Simulation summary

- α-cristobalite SiO2 (101) slab, NH2 coverage 4.9 nm⁻², etch step (*O)3SiF + HF(g) + H2O(g) → (*O)2SiF2 + *OH + H2O(g) (HF breaking the Si-O back bond, with H2O as the proton's relay), lateral cell size: 1.63 nm²: RPBE//r²SCAN+rVV10 (remark: not checked against measurements; a proton is already shared or passed in the adsorbed state; other bonds change too; the surface is metastable, as it has a lower form) ΔE_ads of the co-adsorbed reactant pair (negative if favorable) -0.63 eV